[RPA@r2SCAN] NaCl-type MgSe: E_form = -1.52 eV per atom [expt.: formation enthalpy = -272.3 kJ/mol (rocksalt, 298 K)]
[HSE06] TiRuZnSn [#119] (remark: doubtful: it includes the strain energy of another functional's geometry): E_form = -0.34 eV per atom
[vdW-DF2] RbRhTe₂ [#160]: E_form = -0.61 eV per atom
[BEEF-vdW] Pt2CuAl5 [Pm]: E_form = -0.50 eV per atom
[LDA] NiAuIn4 [P4/mmm]: E_form = -0.23 eV per atom
[r²SCAN] CsKMg2P2 [P4mm]: E_form = -0.78 eV per atom
[HSE06] YLuNb₂O₈ [#82]: E_form = -3.34 eV per atom
[PBEsol] YPdAuAg [I-4m2]: E_form = -0.62 eV per atom
[vdW-DF2] Ta₂PtPd [#38]: E_form = -0.29 eV per atom
[PET-MAD-S 1.6 (machine-learned potential)] LaLuAg₂Cu₂Zn₆ [#44]: E_form = -0.28 eV per atom
[RPA@r2SCAN] Na5CuO4 [C2/m]: E_form = -1.30 eV per atom
[PBEsol] NbAuB [P-62m]: E_form = -0.03 eV per atom